DFT results

Q: What does DFT (LDA) give for monoclinic Cd1 S1 Se5 Zn5 (space group Pm, monoclinic) (remark: doubtful: it includes the strain energy of another functional's geometry)?
A: The ΔE_f is -0.65 eV/atom.

Task: estimate the hybrid DFT (HSE06) result for orthorhombic Mo1 N2 Ti2 V1 (space group Imm2, orthorhombic).
Answer: ΔE_f -0.99 eV/atom

Q: What does DFT-PBEsol give for tetragonal Ag2 Ba1 Te2 (space group I4/mmm, tetragonal)?
A: The ΔE_f is -0.75 eV/atom.

Q: What does rev-vdW-DF2 give for CaZn2Al (space group R-3m) (remark: doubtful: it includes the strain energy of another functional's geometry)?
A: The ΔE_f is -0.23 eV/atom.

Task: estimate the DFT-PBEsol result for tetragonal Cd1 Pb4 S5 (space group I4/m, tetragonal).
Answer: ΔE_f -0.55 eV/atom

Q: What does optB88-vdW give for Li2AlInSeS3 (space group P1) (remark: doubtful: it includes the strain energy of another functional's geometry)?
A: The ΔE_f is -1.24 eV/atom.

Task: estimate the DFT (r2SCAN) result for tetragonal Ge1 S4 Zn2 (space group I-42m, tetragonal).
Answer: ΔE_f -0.75 eV/atom

Task: estimate the PET-OMat-S (machine-learned potential) result for SrCa2Si (space group P4/mmm).
Answer: ΔE_f -0.13 eV/atom